Crystal	Space group	Functional	E_surf [J/m^2]
CaMn3P4O14 (100)	#14	r²SCAN+U	0.87